Calculated properties

CsVF3 (space group R-3m, no. 166)
functional: r²SCAN+U
net magnetic moment: 0.0 μB/atom

SiP2N4S (space group Pnma)
functional: r²SCAN+rVV10
net magnetic moment: 0.0 μB/atom

HfAsTe (space group Immm, no. 71)
functional: r²SCAN
net magnetic moment: 0.0 μB/atom

Sc3WN5 (space group P-1, no. 2)
functional: r²SCAN
net magnetic moment: 0.0 μB/atom

Co15P49 (space group R-3, no. 148)
functional: r²SCAN
net magnetic moment: 0.0 μB/atom

Sr2RuIO6 (space group P21/c, no. 14)
functional: r²SCAN
net magnetic moment: 0.0 μB/atom

Mn2Rh2S5 (space group P63/mmc)
functional: r²SCAN+rVV10
net magnetic moment: 0.0 μB/atom

LiSn2As2 (space group R-3m, no. 166)
functional: rev-vdW-DF2
net magnetic moment: 0.0 μB/atom

Sn5Ge4 (space group P-3m1, no. 164)
functional: r²SCAN
net magnetic moment: 0.0 μB/atom

Hf2C (space group R-3m, no. 166)
functional: r²SCAN
net magnetic moment: 0.0 μB/atom

BaSrTiF6 (space group P21/m, no. 11)
functional: r²SCAN+U
net magnetic moment: 0.0 μB/atom

Li6MgSe4 (space group P-42m, no. 111)
functional: r²SCAN
net magnetic moment: 0.0 μB/atom

Mn4Fe5 (space group P4/nmm, no. 129)
functional: r²SCAN
remark: the magnetic order is undecided
net magnetic moment: 0.0 μB/atom

ScTiCoPd5 (space group P4/mmm, no. 123)
functional: r²SCAN
net magnetic moment: 0.2 μB/atom

Li3MnAl3O7 (space group R3m, no. 160)
functional: HSE
net magnetic moment: 0.0 μB/atom

BeSiBN3 (space group C222, no. 21)
functional: r²SCAN
net magnetic moment: 0.0 μB/atom

TaFe3C (space group P4/mmm, no. 123)
functional: r²SCAN
net magnetic moment: 1.5 μB/atom

Sc3B (space group P-6m2, no. 187)
functional: r²SCAN
remark: the magnetic order is undecided
net magnetic moment: 0.4 μB/atom

BiRhRuO6 (space group P1, no. 1)
functional: r²SCAN+rVV10
net magnetic moment: 0.1 μB/atom

MgInZrN3 (space group Pm, no. 6)
functional: r²SCAN
net magnetic moment: 0.0 μB/atom

Y4Ge (space group I4/mmm, no. 139)
functional: r²SCAN
net magnetic moment: 0.0 μB/atom

YZr2Se (space group P4/nmm, no. 129)
functional: r²SCAN
net magnetic moment: 0.0 μB/atom

Ti11CrGa6 (space group P-31m, no. 162)
functional: r²SCAN
remark: the magnetic order is undecided
net magnetic moment: 0.1 μB/atom

Au2HfO5 (space group P1)
functional: r²SCAN
net magnetic moment: 0.0 μB/atom